Compound  Space group  Case  Functional  Disordering temperature T_dis (MLIP-CE) [K]  Temperature for complete loss of chemical long-range order from an MLIP cluster expansion (CE) [K]  Fraction of antisite defects at 1000 K (ML potential cluster expansion) [%]  Cluster-expansion ordering energy based on a machine-learned interatomic potential [meV/atom]
LiLuO2  I41/amd  pair: Li Lu  PET-MAD, in a cluster expansion on structures that the potential relaxed and DFT didn't  1591  1619  0.1  70